## NbIr₂ (space group Cmcm)
PBEsol results
density of states N(E) averaged over approximately EF ± 0.2 eV: 0.768 states/eV per atom
isotropic shear modulus μ (Hill approximation): 156.2 GPa
VRH Young's modulus: 399.7 GPa
orientationally averaged unscreened plasma frequency: 4.254 eV
orientation-averaged ρλ product: 10.77 10⁻¹⁶ Ω m²
ν_VRH: 0.279

## Cu2GeTe3 (space group Imm2), -1% biaxial strain in the (010) plane
r2SCAN-L results
density of states N(E) averaged over approximately EF ± 0.2 eV: 0.158 states/eV per atom

## ordered CdPbAs₀.₅PSb₀.₅ (space group C2)
r2SCAN results
density of states N(E) averaged over approximately EF ± 0.2 eV: 0.032 states/eV per atom

## YTiC (space group P4/nmm), on the lattice of YTiO
r2SCAN+SOC results
density of states N(E) averaged over approximately EF ± 0.2 eV: 0.729 states/eV per atom